SiO2(101) (α-cristobalite, 4.9 single silanols/nm²), band of the bend of OH bonded to Hf (2 modes per cell) at the reacting site before the step Hf-O-H* + Ti(OMe)4 → Hf-O-Ti(OMe)3* + MeOH (earlier: HfCl4 binds at O-H and loses Cl as HCl, then H2O replaces the grafted group's Cl with OH, releasing HCl (three times)), slab model with a cell area of 1.6 nm² / r2SCAN+rVV10 (remark: not checked against measurements; less sure, as it couples to atoms that were held) / surface-normal component of the infrared intensity per cell 7.5 km/mol
clean Mo(110) surface, band of the antisymmetric deformation of CH3 bonded to In and Mo (the higher in wavenumber of 2 such; one mode per cell) at the reacting site after the step InMe3 → InMe2* + Me*, slab model with a cell area of 1.1 nm² / GGA-PBEsol (remark: not checked against measurements; the product may have lower forms) / surface-normal component of the infrared intensity per cell 5.4 km/mol
clean Si0.5Ge0.5(001)-(2×1) surface, band of the Si-H stretch of SiH bonded to two Ge and Si (one mode per cell) at the reacting site after the step Si2H6(g) → Si2H5* + H* (at the two atoms of one dimer (bare Si and bare Si)), slab model with a cell area of 2.5 nm² / r2SCAN+rVV10 (remark: not checked against measurements; the product may have lower forms) / surface-normal component of the infrared intensity per cell 8.9 km/mol
clean Ru(0001) surface, band of the antisymmetric C-H stretch of CH3 bonded to In (4 modes per cell) at the reacting site after the step InMe3 → InMe2* + Me*, slab model with a cell area of 1.0 nm² / GGA-PBEsol (remark: not checked against measurements; the product may have lower forms) / surface-normal component of the infrared intensity per cell 4.0 km/mol
amorphous InGaZnO4 with 6.9 OH/nm², band of the O-H stretch of hydrogen-bonded OH bonded to Ga and In (one mode per cell) at the reacting site before the step O-SiH2(NHtBu)* + H2O → O-SiH2(OH)* + tBuNH2 (earlier: SiH2(NHtBu)2 binds at O-H and loses NHtBu as tBuNH2), slab model with a cell area of 1.2 nm² / GGA-PBEsol (remark: not checked against measurements; one small patch, and a learned potential made the glass) / surface-normal component of the infrared intensity per cell 380 km/mol
NH2/H-terminated Si(100)-(2×1) (one of each per dimer, all NH2 on the same side of the dimer row), band of the Hf-Cl stretch of Cl bonded to Hf (mixed with the motion of the slab's own bonds; the higher in wavenumber of 2 such; one mode per cell) at the reacting site after the step N-H* + HfCl4 → N-HfCl3* + HCl, slab model with a cell area of 1.2 nm² / GGA-PBEsol (remark: not checked against measurements; the product may have lower forms; less sure, as it couples to atoms that were held; rough, from few k-points) / IR intensity per cell summed over both in-plane directions 20 km/mol
one-third dissociated H2S monolayer on zinc-blende ZnS(110) (one molecule per surface Zn, fragments SH and H), band of the bend of SH bonded to Zn (one mode per cell) at the reacting site before the step S-H* + HfCl4 → S-HfCl3* + HCl, slab model with a cell area of 1.2 nm² / rev-vdW-DF2 (remark: not checked against measurements) / surface-normal component of the infrared intensity per cell 4.3 km/mol
β-Si3N4(0001) with NH2 and NH coverages of 6.0 and 6.0 nm⁻², band of the symmetric Si-N stretch of NH bonded to two Si (mixed with the skeletal bend at Si bonded to C, N and two O; antisymmetric Si-O stretch of O bonded to C and Si; the higher in wavenumber of 2 such; one mode per cell) at the reacting site after the step N-H* + Si(nPr)(OMe)3 → N-Si(nPr)(OMe)2* + MeOH, slab model with a cell area of 1.5 nm² / r2SCAN+rVV10 (remark: not checked against measurements; the product may have lower forms) / surface-normal component of the infrared intensity per cell 1.2 km/mol
OH-covered monoclinic HfO2(-111) (2.3 terminal OH nm⁻², 2.3 bridging OH nm⁻²), band of the bend of OH bonded to Hf (one mode per cell) at the reacting site before the step O-H* + ZrCl4 → O-ZrCl3* + HCl, slab model with a cell area of 1.3 nm² / r2SCAN+rVV10 (remark: not checked against measurements) / surface-normal component of the infrared intensity per cell 28 km/mol
4H-SiC(0001), with one OH on each top Si atom, band of the bend of OH bonded to Si (mixed with the Si-O stretch of OH bonded to Si; the 4th highest in wavenumber of 4 such; one mode per cell) at the reacting site after the step O-H* + Hf(NMe2)4 → O-Hf(NMe2)3* + HNMe2, 1.0 nm² cell / r2SCAN+rVV10 (remark: not checked against measurements; an idealized termination; the product may have lower forms) / surface-normal component of the infrared intensity per cell 0.9 km/mol
GaN(10-10) with 1 ML NH2 atop surface Ga and 1 ML H atop surface N (one per site), band of the antisymmetric N-H stretch of weakly hydrogen-bonded NH2 bonded to Ga (one mode per cell) at the reacting site after the step N-H* + HfCl4 → N-HfCl3* + HCl, slab model with a cell area of 1.0 nm² / rev-vdW-DF2 (remark: not checked against measurements; the product may have lower forms) / surface-normal component of the infrared intensity per cell 0.0 km/mol
hydroxylated α-Al2O3(0001) (15.3 bridging OH/nm²), band of the O-H stretch of OH bonded to two Al (the lower in wavenumber of 2 such; 2 modes per cell) at the reacting site before the step O-H* + HfBr4 → O-HfBr3* + HBr, slab model with a cell area of 1.4 nm² / r2SCAN+rVV10 (remark: not checked against measurements) / surface-normal component of the infrared intensity per cell 16 km/mol